all-amorphous HfO₂-on-InGaZn₄O₇ stack, Hf atom (bonded to 5 O at 1.98 to 2.05 Å; 2.9 Å from the defect's centre; 1.2 Å into the amorphous HfO2 from the interface) at an O vacancy with added 2 H (charge +4; 1.0 Å into the amorphous InGaZn4O7 from the interface) in a stack
functional: r2SCAN ΔSCF on HSE06 geometries
remark: atoms' shifts narrowly missed their lab check; one small model of the interface; includes a wider rearrangement of the stack; the passivant doesn't stay bonded at the defect; the frozen core made Hf's shifts 21% too large in test molecules
core-level Hf 4f binding-energy shift (relative to the same atom without the defect): 0.15 eV

amorphous In-Ga-Zn oxide (In:Ga:Zn = 2:1:3), O atom (bonded to 2 In and 1 Ga; 3.73 Å from the defect) at interstitial H (charge +1; as a hydroxyl; nearest metals Zn at 2.3 Å, Ga at 2.5 Å, Ga at 2.6 Å, In at 2.6 Å and In at 2.9 Å)
functional: LAK on r2SCAN geometries
remark: such values missed their lab check; a learned potential made the glass
quadrupole coupling C_Q of ¹⁷O: 3.76 MHz